Compound & System & Functional & Remark & Mean cation Bader charge in cation layer 7 (counted from the face with the higher vacuum level) [e] & Mean cation Bader charge in cation layer 8 (counted from the face with the higher vacuum level) [e] \\
\hline
a free-standing (011) film of 8 cation layers cut from monoclinic (P21/c) Hf0.5Zr0.5O2 & Hf and Zr in alternate planes, with 4 H2O taken up on each face per 38 Å² cell & r2SCAN+rVV10 & not checked against measurements; some molecules are loosely bound and turn easily; sensitive to the arrangement of H & 2.67 & 2.69 \\
freestanding HfO2 membrane with (-101) faces and 8 cation layers, derived from the monoclinic P21/c polymorph & with 5 H2O taken up on each face per 35 Å² cell & r2SCAN+rVV10 & not checked against measurements; some molecules are loosely bound and turn easily; sensitive to the arrangement of H & 2.65 & 2.65 \\